DFT results

We ran LDA on the (100) surface of D023 ZrAl3 [I4/mmm] (8.0 Å film) and found that its E$_{vac}$ − E$_F$ is 4.43 eV. In the lab, ZrAl3 (phase not stated) shows a work function of 3.31 eV (1400 K, approximate).

We ran PBEsol on the (11-20) facet of rhombohedral ordered GaP$_{0.5}$As$_{0.25}$Sb$_{0.25}$ [R3m, rhombohedral] (10.0 Å slab) and found that its E$_{vac}$ − E$_{VBM}$ is 4.88 eV.

We ran LDA on trigonal Ba1 Co1 O2 [P3$_1$21, trigonal] and found that its ΔH$_f$ is -1.91 eV atom⁻¹.

When monoclinic Ge1 P1 [C2/m, monoclinic] is calculated with PBE+D3, the conduction-band effective mass is 0.25 m_e.

We ran MS2 on the (100) facet of orthorhombic Hf1 O4 Sn1 [Cmmm, orthorhombic] (10.2 Å slab) (remark: doubtful: it includes the strain energy of another functional's geometry) and found that its E$_{surf}$ is 1.21 J/m^2.

When a C-on-Ge substitution (next to 1 Si and 3 Sn) in rhombohedral ordered Sn$_{0.25}$Si$_{0.25}$Ge$_{0.5}$ [R3m, rhombohedral] (doped with 25% carbon) is calculated with LAK, the D(E) averaged from about 0.4 eV below to about 0.4 eV above E$_F$ is 0.076 states/eV per atom.

We ran PBEsol on orthorhombic ordered CrTa$_{0.5}$Nb$_{0.5}$O$_4$ [Imm2, orthorhombic] and found that its harmonic mean of the directional hole effective masses is 1.725 m_e, its maximum local spin moment is 2.292 μB and its excess enthalpy over a mechanical mixture of I41md CrTaO$_4$ and I41md CrNbO$_4$ is 0.197 meV/atom.

When a 2D sheet of Bi1 S1 Sb1 Te2 is calculated with AM05, the E$_{vac}$ − E$_{VBM}$ is 5.11 eV.

When the (100) surface of IrCoGeSi [P21] (4.7 Å film) is calculated with r2SCAN, the E$_{surf}$ is 1.24 J/m^2.

When a slab cut parallel to the (11-20) plane of F4 K1 Y1 (≈8-Å-thick layer with the outermost K substituted by Na, indices in the ordered crystal's lattice basis) is calculated with r2SCAN, the CBM depth below vacuum is 0.98 eV.

We ran PBEsol on orthorhombic La2 Nb1 O7 Y1 [Ama2, orthorhombic] (remark: doubtful: it includes the strain energy of another functional's geometry) and found that its excess enthalpy over a mechanical mixture of Cmcm La$_3$NbO$_7$ and Cmcm Y$_3$NbO$_7$ is -13.89 meV/atom.

When a slab cut parallel to the (001) plane of Au1 Cu1 Sn1 (~13 Å thick ({001} of the parent tetragonal lattice), outermost Sn replaced by In) is calculated with PW91, the E$_{vac}$ − E$_F$ is 4.29 eV.